DFT results

[PBEsol on HSE06 geometries] hexagonal GaN, Sn_Ga-Fᵢ associate, charge +1, spin 1/2, about C1 symmetry, nucleus: Ga with 4 N at 1.94 to 1.95 Å, 1.95 Å from the atom with the most spin (remark: the isotropic part lacks core polarization): isotropic ⁶⁹Ga hyperfine coupling a = -67.0 MHz, axial ⁶⁹Ga hyperfine coupling b (A∥ = a + 2b) = -1.54 MHz